DFT results

amorphous Si3N4 with 4.3 NH2 and 4.3 NH per nm², methoxo(methyl)bis(methylcyclopentadienyl)hafnium adsorbed on a full inhibitor layer of acetylacetone (enol) (bound by Hacac + NH2* → C5H7O2* + NH3; 3.4 per nm²), less one molecule per cell,, 1.16 nm² cell
functional: optB88-vdW//r2SCAN+rVV10
remark: not checked against measurements; one patch of a glass that a learned potential made; the slab has a lower form
non-dissociative adsorption energy (negative if bound): -1.20 eV

bare W(110) surface, (cyclopentadienyl)tris(dimethylamido)hafnium adsorbed, surface cell area 1.13 nm²
functional: rev-vdW-DF2//r2SCAN+rVV10
remark: this method missed its lab check on desorption; crowded by its periodic images; the adsorbed molecule has a nearly broken bond
non-dissociative adsorption energy (negative if bound): -3.48 eV

amorphous SiO2 with 4.1 OH per nm², RuO4 adsorbed on a full inhibitor layer of trimethoxy(propyl)silane (bound by Si(nPr)(OMe)3 + H* → SiC5H13O2* + CH4O; 2.8 per nm²), 1.45 nm² cell
functional: r2SCAN+rVV10
remark: not checked against measurements; one patch of a glass that a learned potential made; the slab has a lower form
non-dissociative adsorption energy (negative if bound): -0.38 eV

bare Pt(111) surface, H2 adsorbed on a full inhibitor layer of (dimethylamino)trimethylsilane (bound by SiMe3(NMe2) → SiC5H14N* + ½ H2; 1.8 per nm²), surface cell area 1.67 nm²
functional: rev-vdW-DF2//r2SCAN+rVV10
remark: r2SCAN+rVV10 missed its lab check on layers' densities and losses
non-dissociative adsorption energy (negative if bound): -0.04 eV

bare TiN(100), Hf(NO3)4 adsorbed, 1.16 nm² cell
functional: r2SCAN+rVV10
remark: not checked against measurements; a lower, reacted state exists; the adsorbed molecule has a nearly broken bond
non-dissociative adsorption energy (negative if bound): -5.56 eV

amorphous Al₂O₃ film surface with an areal OH density of 7.2/nm², bis(tert-butylimido)bis(dimethylamido)molybdenum adsorbed on a full inhibitor layer of ethanol (bound by EtOH + OH* → C2H5O* + H2O; 5.4 per nm²), less one molecule per cell,, surface cell area 1.11 nm²
functional: optB88-vdW//r2SCAN+rVV10
remark: not checked against measurements; crowded by its periodic images; one patch of a glass that a learned potential made; the slab has a lower form
non-dissociative adsorption energy (negative if bound): -1.38 eV

bare Ru(0001) surface, HfI4 adsorbed on a full inhibitor layer of (dimethylamino)trimethylsilane (bound by SiMe3(NMe2) → SiC5H14N* + ½ H2; 1.9 per nm²), less one molecule per cell,, surface cell area 1.57 nm²
functional: rev-vdW-DF2//r2SCAN+rVV10
remark: not checked against measurements
non-dissociative adsorption energy (negative if bound): -4.32 eV